Simulation summary

An O atom (bonded to 1 In and 2 Ga; to 2 Ga and 1 Zn without the defect; 2.66 Å from the defect) at interstitial H (charge +1; as a hydroxyl; nearest metals Ga at 2.4 Å, Zn at 2.4 Å, Zn at 2.6 Å, Zn at 2.9 Å and Zn at 3.2 Å) in amorphous InGaZnO4 (cooled at 270 K/ps) was studied in DFT (r2SCAN) (remark: such values missed their lab check; a learned potential made the glass), where its nuclear quadrupole coupling constant C_Q of ¹⁷O equals 4.94 MHz and its quadrupolar asymmetry parameter ηQ equals 0.46.